formula & space group & theory & remark & result \\
\hline
MgHgS2 & R-3m & SG4 & - & C$_{44}$ -1.12 GPa \\
Al$_{3}$CuPt$_{2}$Y$_{3}$ & #189 & MACE-MPA-0 (machine-learned potential) & - & C$_{44}$ 64.24 GPa; ν$_{H}$ 0.306; longitudinal sound velocity v$_{l}$ (polycrystalline) 4.482 km/s; v$_{t}$ (polycrystal) 2.370 km/s; elastic Debye temperature θ$_{D}$ 290.9 K \\
ZnCuAuHf & #216 & HSE & - & C$_{44}$ 58.85 GPa; ν$_{H}$ 0.391 \\
BaMg2ZnGa & I4mm & PET-MAD-S 1.6 (machine-learned potential) & - & C$_{44}$ 23.33 GPa; ν$_{H}$ 0.311; longitudinal sound velocity v$_{l}$ (polycrystalline) 3.559 km/s; v$_{t}$ (polycrystal) 1.865 km/s; elastic Debye temperature θ$_{D}$ 210.0 K \\
Ga$_{2}$InB$_{2}$As$_{5}$ & #160 & PET-OMat-S (machine-learned potential) & - & C$_{44}$ 37.44 GPa; ν$_{H}$ 0.264; empirical Vickers hardness estimate 5.983 GPa; longitudinal sound velocity v$_{l}$ (polycrystalline) 4.867 km/s; v$_{t}$ (polycrystal) 2.758 km/s; elastic Debye temperature θ$_{D}$ 332.3 K \\
InLaCa$_{2}$N & #123 & PET-MAD-S 1.6 (machine-learned potential) & - & C$_{44}$ 42.95 GPa; ν$_{H}$ 0.234; longitudinal sound velocity v$_{l}$ (polycrystalline) 4.888 km/s; v$_{t}$ (polycrystal) 2.881 km/s; elastic Debye temperature θ$_{D}$ 326.2 K \\
BiHgRbBr$_{6}$ & #149 & GGA-PBEsol & - & C$_{44}$ 4.31 GPa; ν$_{H}$ 0.348; longitudinal sound velocity v$_{l}$ (polycrystalline) 1.827 km/s; v$_{t}$ (polycrystal) 0.883 km/s; elastic Debye temperature θ$_{D}$ 87.63 K \\
Be$_{2}$Li$_{2}$PSb & #99 & PET-OMat-S (machine-learned potential) & - & C$_{44}$ 36.75 GPa; ν$_{H}$ 0.246; longitudinal sound velocity v$_{l}$ (polycrystalline) 5.374 km/s; v$_{t}$ (polycrystal) 3.120 km/s; elastic Debye temperature θ$_{D}$ 414.3 K \\
AlZnBO$_{4}$ & #82 & SevenNet-0 (machine-learned potential) & - & C$_{44}$ 74.66 GPa; ν$_{H}$ 0.308; longitudinal sound velocity v$_{l}$ (polycrystalline) 7.606 km/s; v$_{t}$ (polycrystal) 4.009 km/s; elastic Debye temperature θ$_{D}$ 609.9 K \\
In4PAs2Sb & P-4m2 & GGA-PBEsol & - & C$_{44}$ 32.90 GPa; ν$_{H}$ 0.299; empirical Vickers hardness estimate 3.792 GPa; longitudinal sound velocity v$_{l}$ (polycrystalline) 4.009 km/s; v$_{t}$ (polycrystal) 2.145 km/s; elastic Debye temperature θ$_{D}$ 232.2 K \\
Rh$_{2}$OsTa & #123 & HSE & doubtful: differences from other cells or methods may come from unequal k-meshes, smearings or other settings & C$_{44}$ 230.3 GPa \\
AlNi$_{2}$Hf$_{2}$Sb & #122 & SevenNet-l3i5 (machine-learned potential) & - & C$_{44}$ 35.88 GPa; ν$_{H}$ 0.352; longitudinal sound velocity v$_{l}$ (polycrystalline) 4.594 km/s; v$_{t}$ (polycrystal) 2.197 km/s; elastic Debye temperature θ$_{D}$ 278.5 K \\